Simulation summary

| Formula | Symmetry | Functional | V/N [Å³/atom] |
|---|---|---|---|
| Zn2Ti6As | P-62m | OFR2 | 16.0 |